[RPBE] tetragonal Cu₃Au₄(105) surface (I4/mmm): E_surf = 0.75 J/m^2
[r²SCAN+rVV10] cubic mercury difluoride: ΔHf = -1.66 eV per atom [lab value: formation enthalpy -100 kcal/mol (298 K)]